DFT results

HSE06 on r²SCAN geometries run on amorphous InGaZnO4, O atom (bonded to 2 In and 1 Zn; 3.26 Å from the defect) at interstitial H (charge -1; as a hydroxyl; nearest metals Ga at 2.4 Å, Zn at 2.6 Å, In at 2.8 Å, Ga at 3.1 Å and Zn at 3.3 Å) (remark: such values missed their lab check; a learned potential made the glass; metals trap two of the electrons, and in HSE06 such forms are almost never as stable as charge +1; includes a lasting rearrangement of the glass) finished: quadrupole coupling C_Q of ¹⁷O = 5.70 MHz